First-principles data

InBiS₂ (space group R3̄m) was studied in HSE06 with spin-orbit coupling, where its minimum direct gap minus fundamental gap from HSE06 with spin-orbit coupling equals 0.00 eV and its decrease in the HSE06 bandgap on including SOC equals -0.07 eV.
InYS₃ (space group Cmc2₁) was studied in HSE06+D3, where its E_form equals -1.52 eV per atom.